HSE06 run on ordered In0.5Ga0.5As(010) (Pmc2_1, orthorhombic), 21.6 Å thick finished: surface energy per unit area = 0.5 J/m²
r2SCAN+SOC run on Pt2Ag3(10-11) (R-3m, rhombohedral), 9.6 Å thick (remark: doubtful: it includes the strain energy of another functional's geometry) finished: surface energy per unit area = 1.4 J/m²
r2SCAN run on CoCu3In6(11-20) (P3m1, trigonal), 8.9 Å thick finished: surface energy per unit area = 0.8 J/m²
HISS run on BaMgH4(110) (Cmcm, orthorhombic), 11.8 Å thick (remark: doubtful: it includes the strain energy of another functional's geometry) finished: surface energy per unit area = 0.6 J/m²
PBEsol run on Pt3Sn4(001) (C2/m, monoclinic), 10.8 Å thick finished: surface energy per unit area = 1.0 J/m²
r2SCAN+SOC run on Ir2Si(001) (Pnma, orthorhombic), 7.6 Å thick finished: surface energy per unit area = 2.1 J/m²
r2SCAN run on Sc5GeTe4(100) (I4/m, tetragonal), 9.1 Å thick finished: surface energy per unit area = 0.8 J/m²
HSE12 run on ScAgCuIn(110) (F-43m, cubic), 13.8 Å thick (remark: doubtful: it includes the strain energy of another functional's geometry) finished: surface energy per unit area = 1.3 J/m²